non-crystalline InGaZnO₄ formed by cooling at 3 kelvin per picosecond, O atom (bonded to 1 In and 2 Ga; 2.30 Å from the defect) at interstitial H (charge -1; as H on metal; nearest metals Ga at 1.7 Å, Zn at 1.9 Å, Ga at 2.4 Å, Ga at 2.6 Å and Ga at 3.2 Å); DFT (r2SCAN) (remark: such values missed their lab check; a learned potential made the glass; usually not the lowest form at this charge); quadrupole coupling C_Q of ¹⁷O 4.42 MHz; field-gradient asymmetry η 0.41